{"formula": "an O vacancy in a stack of amorphous HfO2 between TiN(001) electrodes with 5.2 more O per nm²", "case": "9.7 Å from the electrode's outer plane at interface 1, in the amorphous HfO2, at a site bonded to 4 Hf, 8.6×10¹³ per cm²", "xc": "HSE06", "remark": "one site in one model; only metastable here", "charge state at the electrode's Fermi level [e]": 2, "number of Bader electrons that the electrode gains from the defect": 0.73, "shortest distance across the vacancy, Hf-Hf [Å]": 3.37}